First-principles data

the gas-phase ion-pair formation e⁻ + GeCl3(OiPr) → GeCl2(OiPr)⁺ + Cl⁻ + e⁻ | PBE0-D3(BJ)//ωB97X-D3(BJ) (remark: not checked against measurements) | thermodynamic threshold (T = 0 K) 8.13 eV
gas-phase dissociative ionization e⁻ + ZrCpH → ZrCp⁺ + H + 2 e⁻ | CCSD(T)//ωB97X-D3(BJ) (remark: not checked against measurements) | thermodynamic threshold (T = 0 K) 8.71 eV
the gas-phase dissociative electron attachment e⁻ + SnF3I → SnF3⁻ + I | CCSD(T)//ωB97X-D3(BJ) (remark: not checked against measurements) | thermodynamic threshold (T = 0 K) -1.66 eV
gas-phase dissociative electron attachment e⁻ + InH3(NCMe) → InH3⁻ + MeCN, NCMe: acetonitrile | r²SCAN-D4//ωB97X-D3(BJ) (remark: not checked against measurements) | thermodynamic threshold (T = 0 K) -0.10 eV